| Crystal | Space group | Case | Functional | Remark | ²⁷Al C_Q [MHz] | N↑ − N↓ in the atom's Voronoi cell [electrons] |
|---|---|---|---|---|---|---|
| aluminium nitride (AlN) | - | Al-site Zn neighboring Al-site Ge, charge -1, spin 1/2, about C1 symmetry, nucleus: Al with 4 N at 1.89 to 1.90 Å, 5.21 Å from the atom with the most spin | PBEsol on HSE06 geometries | this charge is never the stable one | 1.80 | 0.004 |
| θ-Al2O3 | C2/m | Si on Al's site next to interstitial H, charge +1, spin 1/2, on the Al site with 4 O at a mean 1.77 Å, about C1 symmetry, nucleus: Al with 6 O at 1.86 to 1.99 Å, 4.0 Å from the atom with the most spin | r²SCAN on HSE06 geometries | this charge is never the stable one | 3.42 | 0.007 |